Calculated properties

In the lab, AlSb (F-43m) shows a band gap of 1.65 eV (indirect).
Task: estimate the HSE06 result for aluminum antimonide (AlSb) [F4̄3m, no. 216].
Answer: calculated VBM–CBM gap 1.78 eV

Q: What does DD-r2SCANH give for Ca₃S₄Sr [P4/mmm, no. 123] (-1.5% uniaxial deformation along [110])?
A: The calculated VBM–CBM gap is 4.14 eV.

Q: What does DD-PBE0 give for Mg₅S₃Se₂ [Cm, no. 8] ((001) plane strained biaxially by +1.2%)?
A: The calculated VBM–CBM gap is 4.54 eV.

Task: estimate the optB86b-vdW result for La₂Mn₂O₃Se₂ [I4/mmm, no. 139].
Answer: magnetic moment 0.00 μB/atom